DFT results

When Cu2MgGeTe4 (space group I-42m) (temperature: 600, bands: hse06, carriers: electrons, doping: 19) is calculated with phonons at Γ and the response to a field (r2SCAN), the zero-frequency dielectric constant ε(0) given to AMSET is 14.2 and the ħω_po is 28 meV.

When Li2YScSe2S2 (space group R-3m) is calculated with DFT-HSE06, the calculated minimum direct energy gap is 3.08 eV.

We ran DFT-HSE06 on Mg2CdV2O8 (space group P21/c) and found that its calculated bandgap energy is 5.04 eV.

We ran DFT-r2SCAN on Sr2PbTiO6 (100) (space group P21/c) and found that its surface formation energy is 1.06 J m⁻².

When Cs3AlBi2 (space group Immm) is calculated with r2SCAN+rVV10, the total magnetic moment per atom is 0.00 μB per atom.

We ran r2SCAN+U on the (110) surface plane of MnTa2O6 (manganese tantalate) (space group P42/mnm) and found that its surface formation energy is 0.96 J m⁻².

We ran anisotropic Eliashberg theory in r2SCAN on Nd2Zn6Ge3 (space group P-62m) and found that its r2SCAN superconducting critical temperature from the anisotropic Eliashberg equations is 0.0 K.

When SrNi2P2 (103) (space group I4/mmm) (non-spin-polarized) is calculated with DFT-r2SCAN, the surface formation energy is 0.76 J m⁻².

When GeSi5 (space group I-4m2) is calculated with r2SCAN+rVV10, the calculated minimum direct energy gap is 0.75 eV.

We ran DFT-r2SCAN on VS2 (vanadium disulfide) (space group I-4m2) and found that its TDDFT reflectance at 58.4 nm is 27.6 %, its TDDFT reflectance at 30.4 nm is 0.12 %, its TDDFT absorption depth at 58.4 nm is 9.2 nm and its TDDFT absorption depth at 30.4 nm is 92.1 nm.

We ran r2SCAN, from the optical spectrum on Ta2Tl2CS2 (space group R-3m) (wavelength: 633, thickness: 10) and found that its plasma frequency of the conduction electrons is 5.78 eV.

We ran DFT-r2SCAN on Ag2MgGeS4 (space group I-42m) and found that its total magnetic moment per atom is 0.00 μB per atom.